Computed values

- a-InGaZnO4 cooled at a rate of 270 × 10¹² K/s, O atom (bonded to 1 In, 1 Ga and 1 Zn; 2.33 Å from the defect) at interstitial H (charge +1; as a hydroxyl; nearest metals Ga at 2.3 Å, Ga at 2.5 Å, In at 3.2 Å, Ga at 3.4 Å and In at 3.5 Å): r2SCAN (remark: such values missed their lab check; a learned potential made the glass; includes a lasting rearrangement of the glass) quadrupole coupling C_Q of ¹⁷O -3.81 MHz, field-gradient asymmetry η 0.85